crystal	functional	reversible work per unit area to separate the interface into two free surfaces [J/m²]	minimum distance across the interface [Å]	dipole at the interface [eV]
F-43m CdTe(110) on I-42d ZnSnSb2(110)	r2SCAN+rVV10	0.96	2.65	-0.02